Calculated properties

Formula	Space group	Functional	Remark	Highest optical phonon frequency at Γ [cm-1]
Ga5PAs2Sb2	Imm2	PET-MAD-S 1.6 (machine-learned potential)	without LO-TO splitting	337
ordered NbAs0.5P0.5	Cm, monoclinic	GGA-PBE	without LO-TO splitting	377
HfWN2O2	Pc, monoclinic	GGA-PBEsol	without LO-TO splitting	842
ordered W0.5Mo0.5Si2	C2/m, monoclinic	PET-MAD-S 1.6 (machine-learned potential)	without LO-TO splitting	435